Calculated properties

With HSE06 (relaxed in HSE06), we obtain for the molecular O$_2$ interstitial defect in low-density a-InGaZnO$_4$ (4.75 g/cc) (remark: a learned potential made the glass; not checked against measurements, and a related check on crystals missed) a standard deviation over sites beside voids of the transition level (-1/-2) of 0.21 eV.